At the RPBE level, missing O atom near the interface of amorphous SiO<sub>2</sub> with amorphous InGaZnO<sub>4</sub> (5.9 Å into the amorphous SiO2 from interface 2, total charge 0, reaction: Si-Si + a free H atom → Si• + H-Si, or a bridge of H) (remark: one path at one site in one model; not checked against measurements) shows an energy of the transition state relative to the neutral site alone and a free H atom of 0.21 eV.